adsorbate-free W (110) facet, N atom (in C2H6N; bonded to 2 C, and to 2 W of the surface) of the adsorbed product of the step Hf(NMe2)4 → Hf(NMe2)3* + NMe2*, surface concentration Γ = 0.88 nm⁻²; r2SCAN ΔSCF on r2SCAN+rVV10 geometries (remark: not checked against measurements; the product may have lower forms); vacuum-referenced N 1s binding-energy shift (work function of the adsorbate-free surface added) vs. N bonded to 2 C and Hf in gas-phase tetrakis(dimethylamino)hafnium 0.58 eV; initial-state N 1s binding-energy shift vs. N bound to 2 C and Hf in gas-phase TDMAH, after adding the adsorbate-free substrate's work function 2.96 eV; final-state (screening) part of the N 1s shift (relative to N bonded to 2 C and Hf in gaseous Hf(NMe2)4, after adding the adsorbate-free surface's work function) -2.38 eV
bare RuAl(110), N atom (bonded to N) of intact adsorbed N2, coverage 1.00 per nm²; RPBE ΔSCF on r2SCAN+rVV10 geometries (remark: not checked against measurements); ΔBE(N 1s) relative to N-bonded N in N2 gas, after adding the adsorbate-free surface work function Φ -6.59 eV